Calculated properties

1. Zn4S3Te (Cm): revPBE volume 23.0 Å³ per atom